alpha-Al₂O₃ (R3̄c), Cl_O-Y_Al, charge 0, spin 1/2, about C1 symmetry, nucleus: Y with 8 O at 2.09 to 3.07 Å and 1 Cl at 2.44 Å, part of the defect and with the most spin
functional: HSE
remark: hardly checked against measurements for such a metal; this charge is never the stable one; the orbital term is left out, and may be large; the isotropic part lacks core polarization
principal ⁸⁹Y hyperfine value (smallest in size): 3.05 MHz
principal ⁸⁹Y hyperfine value (middle in size): -4.86 MHz
principal ⁸⁹Y hyperfine value (largest in size): 16.0 MHz

quartz-type GeO₂, Y_Ge-V_O, charge 0, spin 1/2, about C1 symmetry, nucleus: Y with 6 O at 2.07 to 3.01 Å, part of the defect, 3.47 Å from the atom with the most spin
functional: HSE
remark: this charge is never the stable one; the isotropic part lacks core polarization
principal ⁸⁹Y hyperfine value (smallest in size): -3.26 MHz
principal ⁸⁹Y hyperfine value (middle in size): -3.33 MHz
principal ⁸⁹Y hyperfine value (largest in size): -4.43 MHz

cubic Y2O3 (Ia-3), Ca on Y's site next to Ge on Y's site, charge +1, spin 1/2, on the Y site with 6 O at a mean 2.28 Å and the Y site with 6 O at a mean 2.28 Å, about C1 symmetry, nucleus: Y with 6 O at 2.20 to 2.46 Å, 2.23 Å from the atom with the most spin
functional: HSE
remark: the isotropic part lacks core polarization
principal ⁸⁹Y hyperfine value (smallest in size): 8.28 MHz
principal ⁸⁹Y hyperfine value (middle in size): 8.50 MHz
principal ⁸⁹Y hyperfine value (largest in size): 8.85 MHz

2H-AlN, Y_Al-V_Al, charge -2, spin 1/2, about Cs symmetry, nucleus: Y with 4 N at 2.17 to 2.26 Å, part of the defect, 4.51 Å from the atom with the most spin
functional: HSE
remark: the isotropic part lacks core polarization
principal ⁸⁹Y hyperfine value (smallest in size): -0.39 MHz
principal ⁸⁹Y hyperfine value (middle in size): 0.70 MHz
principal ⁸⁹Y hyperfine value (largest in size): 0.83 MHz

monoclinic HfO₂, W_Hf-Y_Hf, charge -1, spin 1, about C1 symmetry, nucleus: Y with 7 O at 2.17 to 2.36 Å, part of the defect, 3.31 Å from the atom with the most spin
functional: HSE
remark: hardly checked against measurements for such a metal; the isotropic part lacks core polarization
principal ⁸⁹Y hyperfine value (smallest in size): -1.14 MHz
principal ⁸⁹Y hyperfine value (middle in size): -1.25 MHz
principal ⁸⁹Y hyperfine value (largest in size): -1.66 MHz